First-principles data

HSE06 run on CGeSi3Sn5 (space group #8), at 1.5 GPa finished: average volume per atom = 24.2 Å^3/atom
r2SCAN run on LuS4V (space group #15) finished: average volume per atom = 19.5 Å^3/atom
PET-OMat-S+D3(BJ) (machine-learned potential) run on ClSbSe (space group #156) finished: average volume per atom = 27.9 Å^3/atom
SOGGA11 run on AuNaORb2 (space group #123) finished: average volume per atom = 39.7 Å^3/atom
PBEsol run on LiRbS2Zn (space group #119) finished: average volume per atom = 20.9 Å^3/atom
LDA run on Pt6TaV (space group #65) finished: average volume per atom = 14.7 Å^3/atom
LDA run on GaIn2N4Sc (space group #160) finished: average volume per atom = 11.3 Å^3/atom
r2SCAN run on Mg2Cu3Sb (space group P-3m1) finished: average volume per atom = 16.2 Å^3/atom